r2SCAN run on Bi1 Ru1 Y4 (C2/c) finished: N(E_F) = 0.77 per eV per atom